DFT results

| formula | space group | case | method | remark | result |
|---|---|---|---|---|---|
| tetragonal ordered RaHf<sub>0.75</sub>Ti<sub>0.25</sub>O<sub>3</sub>(201) slab | P4/mmm, no. 123 | - | r²SCAN | may be polar | E<sub>surf</sub> 1.32 J m⁻² |
| orthorhombic CaTi<sub>2</sub>O<sub>4</sub> | Cmcm, no. 63 | - | r2SCAN+DMFT at 600 K with no U on the anions, paramagnetic | - | lowest DMFT plasmon energy E<sub>p</sub> (most conductive polarization or polarization average) 1.91 eV |
| orthorhombic Na<sub>2</sub>CdTeS | Ima2, no. 46 | - | r²SCAN | - | E<sub>form</sub> -0.96 eV per atom |
| tetragonal TiVN | P4/nmm, no. 129 | - | linear response in PBEsol | - | electron-phonon coupling strength 0.29 |
| zinc aluminate spinel | Fd-3m, no. 227 | - | phonons at Γ and the response to a field (r2SCAN) | - | total (electronic + ionic) dielectric constant passed to AMSET 8.6; effective polar phonon frequency in energy units 92 meV |
| Ba8In8O19 | Cm | - | r2SCANh | - | total magnetic moment per atom 0.00 Bohr magnetons per atom |
| trigonal ZnAlON | P3m1, no. 156 | temperature: 300 | r²SCAN | - | c-axis lattice thermal conductivity at 300 K from the Boltzmann transport equation with r2SCAN 44.72 W m-1 K-1 |
| rhombohedral AlSb(BO<sub>3</sub>)<sub>2</sub> | R-3, no. 148 | - | r²SCAN | - | density 4.46 g/cm^3; energy above the convex hull of competing phases 82 meV/atom; cohesive energy 5.95 eV per atom |
| trigonal Ca<sub>2</sub>(CN<sub>2</sub>)F<sub>2</sub> | P-3m1, no. 164 | - | rev-vdW-DF2 | - | E<sub>form</sub> -2.31 eV per atom |
| trigonal magnesium orthosilicate (Mg<sub>2</sub>SiO<sub>4</sub>) | P-3m1, no. 164 | (11-21) face | r²SCAN | - | E<sub>surf</sub> 1.45 J m⁻² |
| cubic SrIn<sub>5</sub>O<sub>8</sub> | F-43m, no. 216 | - | r²SCAN | - | E<sub>form</sub> -1.92 eV per atom |
| aragonite-type lead carbonate | - | - | HSE06+D3 | - | total magnetic moment per atom 0.00 Bohr magnetons per atom |
| orthorhombic MnVO<sub>4</sub> | Pnma, no. 62 | - | r2SCAN+U | - | E<sub>form</sub> -2.21 eV per atom |
| tetragonal ScV<sub>2</sub>Al<sub>4</sub>(001) slab | I4/mmm, no. 139 | - | GGA-PBEsol | - | work function 4.21 eV |
| monoclinic HfZr<sub>5</sub>N<sub>6</sub> | C2/m, no. 12 | - | r2SCAN, from the optical spectrum | - | intraband plasma frequency 7.72 eV |
| ScSI | Pmmn | - | phonons at Γ and the response to a field (r2SCAN+rVV10) | - | total (electronic + ionic) dielectric constant passed to AMSET 11.3; effective polar phonon frequency in energy units 38 meV |
| Y3Mg5 | Cmmm | (001) surface | r²SCAN | - | E<sub>surf</sub> 0.99 J m⁻² |
| tetradymite (Bi2Te2S) | R-3m | - | r2SCAN's bands fitted to HSE06's (with spin-orbit coupling) | - | HSE06+SOC band gap of the bands used 0.11 eV |
| rhombohedral TiNb<sub>3</sub>O<sub>6</sub> | R-3, no. 148 | - | r2SCAN+U | - | bulk modulus B 164 GPa |
| monoclinic In<sub>5</sub>P<sub>3</sub>S<sub>3</sub> | Cm, no. 8 | temperature: 300 | r²SCAN | - | c-axis lattice thermal conductivity at 300 K from the Boltzmann transport equation with r2SCAN 10.38 W m-1 K-1 |
| rhombohedral ScInTe<sub>3</sub> | R3m, no. 160 | - | the Wannier-Mott model (on r2SCAN's masses and permittivity) | by the Wannier-Mott model | computed E<sub>b</sub> of the optical-gap exciton 0.02 eV |
| trigonal BiCo<sub>2</sub>O<sub>6</sub> | P-31m, no. 162 | - | r²SCAN | - | V/N 10.5 Å^3/atom |
| Ba5CdAl5 | P-6m2 | (10-11) surface | r²SCAN | - | E<sub>surf</sub> 0.60 J m⁻² |
| MgIn2N2 | R-3m | - | HSE | - | computed band-gap energy 1.06 eV |